Computed values

ScSiTe3 (R-3), temperature: 300 / Boltzmann equation in r²SCAN+rVV10 / direction-averaged lattice contribution to the thermal conductivity at 300 K from Boltzmann transport theory at the r2SCAN level 4.88 W/m·K / minimum over directions of the lattice thermal conductivity κ_l at 300 K from r2SCAN Boltzmann transport 1.18 W/m·K / κ_ph anisotropy ratio (max/min, 300 K, r2SCAN-BTE) 5.71 / mean relative phonon linewidth at 300 K (BTE, r2SCAN) 1.05 % / proportion of κ_L due to wave-like phonon tunnelling at 300 K (Boltzmann equation, r2SCAN) 1.70 %
MgTe2 (Pbca), temperature: 300 / Boltzmann equation in r²SCAN+rVV10 / direction-averaged lattice contribution to the thermal conductivity at 300 K from Boltzmann transport theory at the r2SCAN level 2.99 W/m·K / minimum over directions of the lattice thermal conductivity κ_l at 300 K from r2SCAN Boltzmann transport 2.87 W/m·K / κ_ph anisotropy ratio (max/min, 300 K, r2SCAN-BTE) 1.08 / mean relative phonon linewidth at 300 K (BTE, r2SCAN) 1.31 % / proportion of κ_L due to wave-like phonon tunnelling at 300 K (Boltzmann equation, r2SCAN) 4.22 %
NaMgAs (P4/nmm), temperature: 300 / Boltzmann equation in r²SCAN+rVV10 / direction-averaged lattice contribution to the thermal conductivity at 300 K from Boltzmann transport theory at the r2SCAN level 2.69 W/m·K / minimum over directions of the lattice thermal conductivity κ_l at 300 K from r2SCAN Boltzmann transport 1.71 W/m·K / κ_ph anisotropy ratio (max/min, 300 K, r2SCAN-BTE) 1.85 / mean relative phonon linewidth at 300 K (BTE, r2SCAN) 4.94 % / proportion of κ_L due to wave-like phonon tunnelling at 300 K (Boltzmann equation, r2SCAN) 5.47 %
MgSi12C12 (P3m1), temperature: 300 / Boltzmann equation in r²SCAN / direction-averaged lattice contribution to the thermal conductivity at 300 K from Boltzmann transport theory at the r2SCAN level 121.74 W/m·K / κ_lat along the lowest-conductivity axis (T = 300 K, r²SCAN) 57.76 W/m·K / maximum-to-minimum directional phonon thermal conductivity ratio at 300 K from the r²SCAN functional 2.7 / mean relative phonon linewidth at 300 K (r2SCAN) 0.2 % / proportion of κ_L due to wave-like phonon tunnelling at 300 K (Boltzmann equation, r2SCAN) 0.37 %